Simulation summary

Compound & Method & Remark & Result \\
\hline
Fd-3m PrPt2(100) on P4/nmm Ba2OTe(001) & r2SCAN+rVV10 & - & shortest nearest-neighbor distance across the interface 3.01 Å; interface dipole Δ 0.76 eV \\
cubic MnS (100)/cubic perovskite SrMnO$_{3}$ (100) & r2SCAN+rVV10 with HSE06 band edges & - & valence band offset (MnS relative to SrMnO$_{3}$) 1.39 eV; conduction band offset (MnS relative to SrMnO$_{3}$) 2.26 eV \\
ScAl$_{3}$ contact to ZnO (000$\bar{1}$) & r2SCAN meta-GGA & - & areal energy density of the interface -4.75 J m-2 \\
LaTe on GaSb(001) & r2SCAN with HSE06 band edges & this method failed its lab check & E$_{c}$ − E$_{F}$ at the interface 0.52 eV; E$_{F}$ − E$_{v}$ at the interface 0.02 eV \\